DFT results

Formula; Space group; Method; Near-Fermi-level density of states (DOS, window half-width ≈ 0.2 eV) [states/eV per atom]
hexagonal HfIrIn; No. 189; HSEsol; 0.116
tetragonal Ti4Co5Ag; No. 123; r²SCAN; 0.786